tetragonal RuCo2CuAl4 (P4/mmm), neutral vacancy on the Co sublattice (site 1 of 2), 32 atoms/cell by GGA-PBEsol → electronic DOS in a window of about ±0.4 eV centered on the Fermi energy 0.356 states/eV per atom
TaCo2Al (Fm-3m), V substituting for Ta, 1 in 8 by LDA → electronic DOS in a window of about ±0.4 eV centered on the Fermi energy 0.790 states/eV per atom, spin polarization near the Fermi level -1.56 %, net spin magnetisation per cell 12.79 Bohr magnetons, max. atomic spin moment m_s 0.787 Bohr magnetons
monoclinic LaY2Cu2Al7 (C2/m) by r2SCAN+SOC → electronic DOS in a window of about ±0.4 eV centered on the Fermi energy 0.377 states/eV per atom
Y8GaP3Se4 (R-3m), neutral Se-on-P antisite, 32-atom cell by GGA-PBEsol → electronic DOS in a window of about ±0.4 eV centered on the Fermi energy 0.329 states/eV per atom
cubic V7Ge (Pm-3), Al-on-Ge substitution, sublattice concentration 1/4 by LDA → electronic DOS in a window of about ±0.4 eV centered on the Fermi energy 1.119 states/eV per atom
As2Sb2Te3 (C2/m) by LDA → electronic DOS in a window of about ±0.4 eV centered on the Fermi energy 0.202 states/eV per atom
Ti2W4CN5 (P3m1) by HSE12s → electronic DOS in a window of about ±0.4 eV centered on the Fermi energy 0.338 states/eV per atom
hexagonal Ti2MoAlC2 (P63mc), Ga-on-Al substitution, sublattice concentration 1/8 by r²SCAN → electronic DOS in a window of about ±0.4 eV centered on the Fermi energy 0.339 states/eV per atom
Ta4Re3Ir (Pmmm) by TPSS → electronic DOS in a window of about ±0.4 eV centered on the Fermi energy 0.617 states/eV per atom
Ca3Pd2 (R-3), La substituting for Ca (14-fold site), 1 in 18 by r²SCAN → electronic DOS in a window of about ±0.4 eV centered on the Fermi energy 0.422 states/eV per atom
MoCoP (Pnma), neutral P vacancy, 24-atom cell by GGA-PBEsol → electronic DOS in a window of about ±0.4 eV centered on the Fermi energy 0.720 states/eV per atom
rhombohedral Ti4VC2N3 (R3m), Pb-on-Ti substitution (site 1 of 4), sublattice concentration 1/16 by optB88-vdW → electronic DOS in a window of about ±0.4 eV centered on the Fermi energy 0.415 states/eV per atom
Y2Cu3GaGe4 (C222) by optPBE-vdW → electronic DOS in a window of about ±0.4 eV centered on the Fermi energy 0.232 states/eV per atom
Hf18BiSi11 (Amm2) by OFR2 → electronic DOS in a window of about ±0.4 eV centered on the Fermi energy 0.626 states/eV per atom
orthorhombic Hf2Zr2Al3 (Cmmm), neutral C interstitial, 28 atoms/cell by LAK → electronic DOS in a window of about ±0.4 eV centered on the Fermi energy 0.511 states/eV per atom
tetragonal RuPt2CuAl2 (P-4m2) by GGA-PBEsol → electronic DOS in a window of about ±0.4 eV centered on the Fermi energy 0.716 states/eV per atom
orthorhombic MgLa2Zn3Al4 (C222), Hg-on-Al substitution (site 1 of 3), sublattice concentration 1/12 by optB86b-vdW → electronic DOS in a window of about ±0.4 eV centered on the Fermi energy 0.367 states/eV per atom
monoclinic V2Al3 (C2/m) by r2SCAN+rVV10 → electronic DOS in a window of about ±0.4 eV centered on the Fermi energy 0.410 states/eV per atom
FeMnAl2 (P4/mmm), Ru substituting for Fe, 1 in 8 by r²SCAN (remark: doubtful: the cells may be in different spin or electronic states, so their differences needn't come from the stated change) → electronic DOS in a window of about ±0.4 eV centered on the Fermi energy 0.523 states/eV per atom, spin polarization near the Fermi level -42.20 %, net spin magnetisation per cell 26.38 Bohr magnetons, max. atomic spin moment m_s 3.439 Bohr magnetons
monoclinic ordered In0.5Al0.5S (C2/m), Cl-on-S substitution (2-fold site), sublattice concentration 1/16 by HISS → electronic DOS in a window of about ±0.4 eV centered on the Fermi energy 0.048 states/eV per atom
cubic Hf6CoPt (Pm-3) by GGA-PBEsol → electronic DOS in a window of about ±0.4 eV centered on the Fermi energy 1.167 states/eV per atom, mixing energy relative to Hf3Pt and Hf3Co in the Pm-3n structure 4.258 meV atom⁻¹
Sc2Ru3Sn (P-3m1), Ir substituting for Ru (next to 6 Sc and 2 Sn), 1 in 18 by GGA-PBEsol → electronic DOS in a window of about ±0.4 eV centered on the Fermi energy 0.728 states/eV per atom
trigonal Au2Ag7InSn2 (P3m1) by HSE06 → electronic DOS in a window of about ±0.4 eV centered on the Fermi energy 0.268 states/eV per atom
rhombohedral Ta2NbMoC3 (R3m), Zr-on-Ta substitution (3-fold site), sublattice concentration 1/8 by GGA-PBEsol → electronic DOS in a window of about ±0.4 eV centered on the Fermi energy 0.422 states/eV per atom